RbSc2NTe2 (space group No. 123) by HSE06 -> calculated Eg^dir 1.21 eV
BaSrSb3 (space group Imm2) by r2SCAN+rVV10 -> formation energy per atom -0.97 eV per atom
Y2O2Se (space group No. 164), temperature: 300 by PET-OMAD, anharmonic (SCPH), on a structure that the potential relaxed and DFT didn't -> static frequency of the softest supercell mode at room temperature from SCPH with an MLIP 43 cm⁻¹, static ω of the softest cell-doubling phonon (T = 300 K, SCPH, ML potential) 75 cm⁻¹, anharmonicity metric σA (MLFF-based SCPH, T = 300 K) 0.21, vibrational contribution to the free energy at room temperature by SCPH with a machine-learned force field (MLFF) 12.3 meV per atom, lowest temperature of dynamical stability from SCPH with an MLIP 0.0 K
KCuO2 (space group No. 63) by HSE06 -> calculated Eg^dir 3.35 eV
MgAlSi (space group No. 62) by r²SCAN -> density 2.51 g/cm3, ΔE vs. competing phases 77 meV per atom, cohesive energy per atom 3.35 eV per atom, DOS at EF 0.24 per eV per atom
SbTe (space group No. 164) by r²SCAN -> −ε1/ε2 at 633 nm 0.46, R(633 nm) 75 %, T_vis (daylight, 10 nm thick film) 9 %
NaCu2P2 (space group No. 139) by r2SCAN+rVV10 -> formation energy per atom -0.37 eV per atom
NaSiO (space group P-3m1) by HSE06 -> calculated band-gap energy 0.14 eV
DyRh3B2 (space group P6/mmm) by r²SCAN -> formation energy per atom -0.79 eV per atom
BaCdOS (space group No. 62) by r²SCAN -> atomic volume 24.4 Å³/atom
double perovskite Ba2ScTaO6 (space group No. 225) by r²SCAN -> formation energy per atom -3.50 eV per atom
Ba2Zn3As2O2 (space group I4/mmm) by r²SCAN -> atomic volume 19.2 Å³/atom